Calculated properties

DFT-r2SCAN run on CsSr₂O₆I (space group R3) (remark: doubtful: two programs disagree under PBEsol) finished: m_e* = 0.62 m_e
DFT (LDA) run on Zr₃As₂(100) surface (space group Pnma), film 10.5 angstroms in thickness (remark: doubtful: it includes the strain energy of another functional's geometry) finished: E_surf = 1.77 J m⁻²
PBEsol0 run on Ba₅Cr₅O₁₄ (space group P3̄m1) (remark: not the ground state; doubtful) finished: calculated largest energy gap near the Fermi level = 2.530 eV
PET-MAD-S 1.6 (machine-learned potential) run on V₇Ru₅ (space group Cmmm) finished: frequency of the lowest Γ-point optical mode (negative values denote imaginary frequencies) = 119.5 cm⁻¹